First-principles data

- In4PAsBiSb (space group Pm): optPBE-vdW polycrystalline transverse sound velocity 1.791 km s⁻¹, Debye temperature Θ_D from the average sound velocity 185.2 K
- PtAl2In2Ga (space group P-4m2): PBEsol polycrystalline transverse sound velocity 1.789 km s⁻¹, Debye temperature Θ_D from the average sound velocity 220.2 K
- Y6Zn3Si2Ge (space group C2/m): PET-OMat-S (machine-learned potential) polycrystalline transverse sound velocity 2.143 km s⁻¹, Debye temperature Θ_D from the average sound velocity 255.0 K
- Ta₃AgAu (space group I4mm, #107): r2SCAN polycrystalline transverse sound velocity 2.115 km s⁻¹, Debye temperature Θ_D from the average sound velocity 271.9 K
- Na4In4As3P (space group P1): r2SCAN polycrystalline transverse sound velocity 1.905 km s⁻¹, Debye temperature Θ_D from the average sound velocity 212.4 K
- Ba2Bi5As (space group Cm): MACE-MPA-0 (machine-learned potential) polycrystalline transverse sound velocity 1.248 km s⁻¹, Debye temperature Θ_D from the average sound velocity 124.8 K
- MgMnBi₂S₄Br₂ (space group C2/m, #12): PBEsol (remark: not the ground state) polycrystalline transverse sound velocity 2.121 km s⁻¹, Debye temperature Θ_D from the average sound velocity 247.7 K
- Sr₄Ni₄SbAs₃N₂ (space group P1, #1): MACE-MPA-0 (machine-learned potential) polycrystalline transverse sound velocity 1.867 km s⁻¹, Debye temperature Θ_D from the average sound velocity 229.9 K
- Fe₂Co₇Al₃ (space group Immm, #71): EAM (force field) polycrystalline transverse sound velocity 3.015 km s⁻¹, Debye temperature Θ_D from the average sound velocity 438.9 K
- Co₃Cu₅ (space group R3̄m, #166): PBEsol polycrystalline transverse sound velocity 2.865 km s⁻¹, Debye temperature Θ_D from the average sound velocity 429.7 K
- BaPdSeS (space group P2₁/m, #11): PET-OMat-S+D3(BJ) (machine-learned potential) polycrystalline transverse sound velocity 1.883 km s⁻¹, Debye temperature Θ_D from the average sound velocity 210.4 K
- ZrTi₃Nb₂Sb₂ (space group I4mm, #107): r2SCAN polycrystalline transverse sound velocity 3.024 km s⁻¹, Debye temperature Θ_D from the average sound velocity 376.7 K
- Pd₂Co₃NiSn₈ (space group P1, #1): MACE-MPA-0 (machine-learned potential) polycrystalline transverse sound velocity 2.256 km s⁻¹, Debye temperature Θ_D from the average sound velocity 281.5 K
- Zr₂Ta₂NbFe (space group C2/m, #12): MACE-MPA-0 (machine-learned potential) polycrystalline transverse sound velocity 2.232 km s⁻¹, Debye temperature Θ_D from the average sound velocity 281.8 K
- PtCu₂Ni₄ (space group P1̄, #2): PET-OMat-S (machine-learned potential) polycrystalline transverse sound velocity 2.517 km s⁻¹, Debye temperature Θ_D from the average sound velocity 369.2 K
- Sr₆Te₃S₂Se (space group C2, #5): MACE-MPA-0 (machine-learned potential) polycrystalline transverse sound velocity 2.328 km s⁻¹, Debye temperature Θ_D from the average sound velocity 238.3 K
- Ag₄Zn₂SnSiO₈ (space group P1, #1): SevenNet-0 (machine-learned potential) polycrystalline transverse sound velocity 1.708 km s⁻¹, Debye temperature Θ_D from the average sound velocity 235.9 K
- Ti₃Fe₃As₂P (space group P6̄, #174): MACE-MPA-0 (machine-learned potential) polycrystalline transverse sound velocity 3.324 km s⁻¹, Debye temperature Θ_D from the average sound velocity 470.2 K
- Cd4O2SeS (space group I-4): PBEsol polycrystalline transverse sound velocity 1.614 km s⁻¹, Debye temperature Θ_D from the average sound velocity 198.3 K
- MoIr4Rh2Ga (space group P4/mmm): HSE06 polycrystalline transverse sound velocity 3.311 km s⁻¹, Debye temperature Θ_D from the average sound velocity 455.0 K
- BaSrAgSbO₆ (space group I4̄, #82): PBEsol polycrystalline transverse sound velocity 2.368 km s⁻¹, Debye temperature Θ_D from the average sound velocity 330.2 K
- Fr2Na3I5 (space group C2/m): PBEsol polycrystalline transverse sound velocity 1.137 km s⁻¹, Debye temperature Θ_D from the average sound velocity 108.0 K
- Hf10NiPd (space group C2/m): SevenNet-0 (machine-learned potential) (remark: doubtful: it relaxed to a cell whose proportions differ from the given one's by over 8%) polycrystalline transverse sound velocity 1.139 km s⁻¹, Debye temperature Θ_D from the average sound velocity 140.3 K
- HfTa2Mn3 (space group P4/mmm): PBEsol polycrystalline transverse sound velocity 2.667 km s⁻¹, Debye temperature Θ_D from the average sound velocity 366.3 K